1. Σ43 (556)[1-10] symmetric tilt grain boundary in bcc Ta: r²SCAN (remark: a lower structure may exist; may depend on the cell's size) smallest distance between two Ta atoms 2.61 Å